Simulation summary

Task: estimate the DFT (r2SCAN) result for Ti3CSe (Cmcm, orthorhombic).
Answer: reflectivity (450 nm) 44 %, reflectivity (550 nm) 50 %, reflectivity (633 nm) 55 % and reflectivity (650 nm) 55 %

Q: What does DFT (r2SCAN) give for BaCa2Pt2 (I4/mmm)?
A: The reflectivity (450 nm) is 31 %, the reflectivity (550 nm) is 41 %, the reflectivity (633 nm) is 41 % and the reflectivity (650 nm) is 42 %.

Task: estimate the DFT (r2SCAN) result for CaNi6Ge4 (P-6m2, hexagonal).
Answer: reflectivity (450 nm) 44 %, reflectivity (550 nm) 54 %, reflectivity (633 nm) 56 % and reflectivity (650 nm) 56 %

Task: estimate the DFT (r2SCAN) result for Pd3Zn3Si (R-3m, rhombohedral).
Answer: reflectivity (450 nm) 49 %, reflectivity (550 nm) 65 %, reflectivity (633 nm) 73 % and reflectivity (650 nm) 73 %

Q: What does DFT (r2SCAN) give for Y2ScHfN4 (P2/m, monoclinic)?
A: The reflectivity (450 nm) is 20 %, the reflectivity (550 nm) is 9 %, the reflectivity (633 nm) is 1 % and the reflectivity (650 nm) is 3 %.

Q: What does DFT (r2SCAN) give for Nb2Zn3Ga3 (Pmmm, orthorhombic)?
A: The reflectivity (450 nm) is 47 %, the reflectivity (550 nm) is 45 %, the reflectivity (633 nm) is 45 % and the reflectivity (650 nm) is 44 %.

Task: estimate the DFT (r2SCAN) result for ScNiIr2B (P4/mmm, tetragonal).
Answer: reflectivity (450 nm) 50 %, reflectivity (550 nm) 54 %, reflectivity (633 nm) 56 % and reflectivity (650 nm) 56 %

Task: estimate the r2SCAN+rVV10 result for Mg2In2Bi (P-1, triclinic).
Answer: reflectivity (450 nm) 79 %, reflectivity (550 nm) 76 %, reflectivity (633 nm) 77 % and reflectivity (650 nm) 77 %

Task: estimate the DFT (r2SCAN) result for PdAu6In2 (C2/m, monoclinic).
Answer: reflectivity (450 nm) 55 %, reflectivity (550 nm) 63 %, reflectivity (633 nm) 72 % and reflectivity (650 nm) 73 %

Task: estimate the DFT (r2SCAN) result for Zr4ZnGa3 (Pmm2, orthorhombic).
Answer: reflectivity (450 nm) 40 %, reflectivity (550 nm) 36 %, reflectivity (633 nm) 43 % and reflectivity (650 nm) 45 %

Task: estimate the DFT (r2SCAN) result for Y4N3 (Pm-3m, cubic).
Answer: reflectivity (450 nm) 26 %, reflectivity (550 nm) 24 %, reflectivity (633 nm) 33 % and reflectivity (650 nm) 33 %

Task: estimate the DFT (r2SCAN) result for Pd3Pb2S2 (R-3m, rhombohedral).
Answer: reflectivity (450 nm) 48 %, reflectivity (550 nm) 46 %, reflectivity (633 nm) 47 % and reflectivity (650 nm) 49 %